First-principles data

LaCl2I [P21/m] by HSE06 => mean separation ⟨d⟩ between chlorine and its 3 closest neighbors 2.962 Å